First-principles data

| crystal | symmetry | system | theory | remark | relaxed work of separation (both faces together) [J/m²] |
|---|---|---|---|---|---|
| Cu | Fm-3m, #225 | cleavage fracture on a (100) plane decorated with As_Cu substitutional defects, 3.92 As atoms/nm² (1 per 4 primitive surface cells), charge-neutral supercell, cleaved between atomic layers 1.79 Å apart | RPBE on rescaled r2SCAN geometries | not checked against measurements | 1.928 |